compound & symmetry & case & theory & result \\
\hline
ordered Bi2Te1.5Se1.5 & - & nanosheet & PBE0@PBE & calculated band gap 1.9 eV \\
monoclinic ErGdV2Mn2 & C2/m & - & PBE+U & lattice parameter a 9.204 Å; lattice constant b 5.372 Å; lattice parameter c 8.854 Å; conventional-cell β 90.20 ° \\